Computed values

- bare amorphous Al2O3, C atom (bonded to O and 2 C) of intact adsorbed acetylacetone (enol), coverage 0.90 per nm²: PBEsol ΔSCF on r²SCAN+rVV10 geometries (remark: not checked against measurements; one small patch, and a learned potential made the glass; at best metastable, as a reacted form is lower) C 1s core-level shift relative to C bonded to O and 2 C in gas-phase Hacac (heavy-atom neighbors at 1.31, 1.38 and 1.49 Å) -0.66 eV
- α-cristobalite SiO2(101) with 4.9 single silanols per nm², C atom (in C6H18N3Si; bonded to 3 H and N; one of 6 alike) of the adsorbed product of the step O-H* + SiH(NMe2)3 → O-Si(NMe2)3* + H2, coverage 0.61 per nm²: r²SCAN ΔSCF on r²SCAN+rVV10 geometries (remark: not checked against measurements; the product may have lower forms) C 1s core-electron binding energy shift (ΔCEBE) from C attached to 3 H and one N in gaseous (Me2N)3SiH 0.05 eV
- hexagonal La<sub>2</sub>O<sub>3</sub>(0001) hydroxylated to 10.0 OH groups/nm², C atom (bonded to N and 2 C) of intact adsorbed aniline, adsorption density 0.83 nm⁻²: r²SCAN ΔSCF on r²SCAN+rVV10 geometries (remark: not checked against measurements; one of several forms of this termination; the surface is metastable, as it has a lower form; a bond of the surface opens; a little less sure, as it converged slowly) C 1s binding energy minus that of C attached to N and 2 C in gas-phase C₆H₅NH₂ -1.02 eV, final-state (screening) part of the C 1s shift (relative to C bonded to N and 2 C in gaseous aniline) -1.12 eV
- hydroxylated m-ZrO<sub>2</sub>(-111) at a bridging OH coverage of 4.5 nm⁻², C atom (in C4H10O3P; bonded to 2 H and 2 C; one of 2 alike) of reacted BuPO3H2 (split into C4H10O3P (on Zr) and H (on O)), adsorption density 0.75 nm⁻²: PBEsol ΔSCF on r²SCAN+rVV10 geometries (remark: not checked against measurements; other products may be lower) core-level C 1s binding-energy shift (relative to C bonded to 2 H and 2 C in gaseous BuPO3H2, a mean over 2 such atoms) -0.84 eV
- β-Ga<sub>2</sub>O<sub>3</sub> (010) surface without adsorbates, C atom (in C2H5; bonded to 2 H and C, and to Ga of the surface) of reacted GaEt3 (split into C4H10Ga (on O) and C2H5 (on Ga)), adsorption density 0.73 nm⁻²: r²SCAN ΔSCF on r²SCAN+rVV10 geometries (remark: not checked against measurements; the surface is metastable, as it has a lower form; other products may be lower) C 1s CLS relative to C bonded to 2 H, C and Ga in gas-phase TEGa -0.10 eV, initial-state part of the C 1s binding-energy shift relative to C bonded to 2 H, C and Ga in gaseous triethylgallium 1.03 eV, final-state (screening) part of the C 1s shift (relative to C bonded to 2 H, C and Ga in gaseous GaEt3) -1.13 eV
- non-crystalline HfO<sub>2</sub> carrying 6.7 OH per nm² of surface, C atom (in C2H5Zn; bonded to 2 H, C and Zn) of the adsorbed product of the step O-H* + ZnEt2 → O-ZnEt* + C2H6, adsorption density 0.84 nm⁻²: HSE06 ΔSCF on r²SCAN+rVV10 geometries (remark: not checked against measurements; one small patch, and a learned potential made the glass; the product may have lower forms) ΔBE(C 1s) relative to C bonded to 2 H, C and Zn in gaseous ZnEt2 -1.09 eV
- pristine Ir(111), C atom (in CH3; bonded to 3 H, and to 2 Ir of the surface; one of 2 alike) of reacted SiMe3(NHSiMe3) (split into C4H13NSi2 (on Ir) and 2 × CH3 (on Ir)), adsorption density 0.98 nm⁻²: RPBE ΔSCF on r²SCAN+rVV10 geometries (remark: not checked against measurements; other products may be lower) core-level C 1s binding-energy shift (relative to C bonded to 3 H and Si in gaseous SiMe3(NHSiMe3), after adding the adsorbate-free surface's work function) 0.30 eV
- bare AlN(10-10) surface, C atom (in C9H24HfN3; bonded to 2 H, N and C; one of 3 alike) of reacted Hf(NEtMe)4 (split into C9H24HfN3 (on Al and N) and C3H8N (on Al)), adsorption density 0.59 nm⁻²: PBEsol ΔSCF on r²SCAN+rVV10 geometries (remark: not checked against measurements; other products may be lower) C 1s chemical shift referenced to the carbon atom bonded to 2 H, N and C in the free tetrakis(ethylmethylamido)hafnium molecule -0.03 eV
- pristine Co(0001), C atom (bonded to 3 H and Al) of intact adsorbed AlMe2Cl, adsorption density 1.19 nm⁻²: PBEsol ΔSCF on r²SCAN+rVV10 geometries (remark: not checked against measurements; partly dissociated, with a bond stretched by over 18%; at best metastable, as a reacted form is lower; the hole is probably overscreened in this small cell) vacuum-referenced C 1s BE shift (adsorbate-free substrate's work function added) from the vapor-phase Me2AlCl value for C with bonds to 3 H and Al -1.30 eV
- TiN(111), with a full layer of O in the places of the next N, and H on one O in three, C atom (in C12H35HfN4; bonded to 3 H and N; one of 4 alike) of reacted Hf(NEtMe)4 (turned into C12H35HfN4 (with H3 from the slab, on O)), coverage 0.62 per nm²: PBEsol ΔSCF on r²SCAN+rVV10 geometries (remark: not checked against measurements; an idealized termination; other products may be lower; the hole is probably overscreened in this small cell) core-level C 1s binding-energy shift (relative to C bonded to 3 H and N in gaseous Hf(NEtMe)4, a mean over 4 such atoms, after adding the adsorbate-free surface's work function) -0.33 eV
- clean cubic TaN(100) in a distorted geometry, C atom (bonded to 3 H and C; one of 2 alike) of intact adsorbed Ru(EtCp)2, adsorption density 0.65 nm⁻²: PBEsol ΔSCF on r²SCAN+rVV10 geometries (remark: not checked against measurements; the thin slab distorts; the surface is metastable, as it has a lower form; a lower magnetic state wasn't used; partly dissociated, with a bond stretched by over 18%; the slab is probably too thin, so it may be 0.4 eV off; a bond of the surface opens; the hole is probably overscreened in this small cell; a charge-transfer final state, so the main line may lie higher) core-level C 1s binding-energy shift (relative to C bonded to 3 H and C in gaseous Ru(EtCp)2, after adding the adsorbate-free surface's work function) -0.98 eV
- (2×1)-reconstructed Ge(100) surface with each dimer atom capped by one H, C atom (in C6H14N; bonded to 3 H and C; one of 4 alike) of the adsorbed product of the step Ge-H* + SiH3(NiPr2) → Ge-NiPr2* + SiH4, adsorption density 0.78 nm⁻²: HSE06 ΔSCF on r²SCAN+rVV10 geometries (remark: not checked against measurements; the product may have lower forms) C 1s binding energy shift relative to C bonded to 3 H and C in gas-phase SiH<sub>3</sub>(NiPr<sub>2</sub>) -1.27 eV
- Ru(0001)-(2×2) with 0.25 ML of O in hcp sites, C atom (bonded to 2 H, N and C; one of 2 alike) of intact adsorbed HNEt2, adsorption density 0.99 nm⁻²: RPBE ΔSCF on r²SCAN+rVV10 geometries (remark: not checked against measurements) core-level C 1s binding-energy shift (relative to C bonded to 2 H, N and C in gaseous HNEt2, after adding the adsorbate-free surface's work function) -0.70 eV
- pristine Rh(111), C atom (in C5H4; bonded to 2 C, and to 3 Rh of the surface) of the adsorbed product of the step C5H5* → C5H4* + H* (earlier: Cp is adsorbed alone), adsorption density 1.01 nm⁻²: r²SCAN ΔSCF on r²SCAN+rVV10 geometries (remark: not checked against measurements; the product may have lower forms) core-level C 1s binding-energy shift (relative to C bonded to H and 2 C in gaseous CpH, C-C 1.35 to 1.46 Å, after adding the adsorbate-free surface's work function) -1.40 eV, initial-state part of the C 1s shift (relative to C bonded to H and 2 C in gaseous CpH, C-C 1.35 to 1.46 Å, after adding the adsorbate-free surface's work function) 2.44 eV, final-state (screening) part of the C 1s shift (relative to C bonded to H and 2 C in gaseous CpH, C-C 1.35 to 1.46 Å, after adding the adsorbate-free surface's work function) -3.84 eV
- hydroxylated wurtzite ZnO(0001), with 5.6 bridging OH per nm², C atom (in C7H19N2Sn; bonded to H, 2 C and Sn) of the adsorbed product of the step O-H* + Sn(iPr)(NMe2)3 → O-Sn(iPr)(NMe2)2* + HNMe2, coverage 0.92 per nm²: r²SCAN ΔSCF on r²SCAN+rVV10 geometries (remark: not checked against measurements; the slab has an unscreened polarization field; the product may have lower forms) core-level C 1s binding-energy shift (relative to C bonded to H, 2 C and Sn in gaseous Sn(iPr)(NMe2)3) -1.80 eV, initial-state part of the C 1s shift (relative to C bonded to H, 2 C and Sn in gaseous Sn(iPr)(NMe2)3) -0.77 eV, final-state (screening) part of the C 1s shift (relative to C bonded to H, 2 C and Sn in gaseous Sn(iPr)(NMe2)3) -1.03 eV
- bare TiO<sub>2</sub> anatase (101) surface, C atom (bonded to H, O and 2 C) of intact adsorbed AlMe2(OiPr), adsorption density 0.86 nm⁻²: HSE06 ΔSCF on r²SCAN+rVV10 geometries (remark: not checked against measurements) E<sub>B</sub>(C 1s) − E<sub>B</sub>(C 1s of C bonded to H, O and 2 C in gaseous AlMe2(OiPr)) -0.31 eV